Task: estimate the DFT-PBEsol result for triclinic Ta3Cr2MoCo3Pt3 [P-1, No. 2].
Answer: bulk modulus 255 GPa

Task: estimate the PET-OMAD-S+D3(BJ) (machine-learned potential) result for Ag2In2Se3Te [C2].
Answer: bulk modulus 52 GPa

Q: What does PET-MAD-S 1.6+D3(BJ) (machine-learned potential) give for Rb4TeHI [I4mm]?
A: The bulk modulus is 13 GPa.

Task: estimate the DFT-PBEsol result for triclinic ordered Ta0.5Nb3.5Al0.5Ga0.5Ge [P1, No. 1].
Answer: bulk modulus 188 GPa

Task: estimate the DFT-PBEsol result for tetragonal Sr2AlNbO6 [I4/m, No. 87].
Answer: bulk modulus 179 GPa

Q: What does DFT-PBEsol give for cubic Al2VAsO8 [F-43m, No. 216]?
A: The bulk modulus is 200 GPa.

Q: What does DFT-PBEsol give for BeCdGeS3O [P1]?
A: The bulk modulus is 60 GPa.

Task: estimate the SevenNet-l3i5 (machine-learned potential) result for monoclinic ordered Ga0.25Al0.75As0.75Sb0.25 [Cm, No. 8].
Answer: bulk modulus 60 GPa

Q: What does DFT-PBEsol give for tetragonal BeLi2Br4 [I-42m, No. 121]?
A: The bulk modulus is 14 GPa.

Q: What does HSEsol give for orthorhombic SrCa2Ga4 [Immm, No. 71]?
A: The bulk modulus is 42 GPa.

Task: estimate the DFT-PBEsol result for NaCaCoH6 [F-43m].
Answer: bulk modulus 47 GPa

Q: What does DFT-PBEsol give for tetragonal BaSr2Ca3 [P4/mmm, No. 123]?
A: The bulk modulus is 14 GPa.

Q: What does PET-OMAD-S (machine-learned potential) give for tetragonal AuAgBi4 [P4/mmm, No. 123]?
A: The bulk modulus is 62 GPa.

Task: estimate the PET-OMat-S+D3(BJ) (machine-learned potential) result for BaCaAs2 [P-6m2].
Answer: bulk modulus 40 GPa

Task: estimate the DFT-PBEsol result for CsMgSbCl6 [P312].
Answer: bulk modulus 16 GPa

Q: What does BEEF-vdW give for WIr7 [Fm-3m]?
A: The bulk modulus is 331 GPa.

Q: What does DFT-PBEsol give for tetragonal LiZn2GaSe4 [I-42m, No. 121]?
A: The bulk modulus is 52 GPa.

Q: What does DFT-PBEsol give for hexagonal ordered Zr2CTe0.5Se0.5 [P-6m2, No. 187]?
A: The bulk modulus is 157 GPa.

Task: estimate the PET-OMat-S (machine-learned potential) result for monoclinic Li2ZnSiS2Te2 [C2, No. 5].
Answer: bulk modulus 36 GPa

Task: estimate the MACE-MPA-0 (machine-learned potential) result for hexagonal PtIr2Cu3 [P-6m2, No. 187].
Answer: bulk modulus 217 GPa

Task: estimate the MACE-MPA-0+D3(BJ) (machine-learned potential) result for monoclinic La2LuAlO6 [P2_1/c, No. 14].
Answer: bulk modulus 176 GPa

Task: estimate the DFT-PBEsol result for cubic MgZr3N [Pm-3m, No. 221].
Answer: bulk modulus 136 GPa

Q: What does DFT-PBEsol give for monoclinic Sc6AsP2Se3 [C2/m, No. 12]?
A: The bulk modulus is 98 GPa.

Q: What does HISS give for tetragonal TaTiSi [I4/mmm, No. 139]?
A: The bulk modulus is 199 GPa.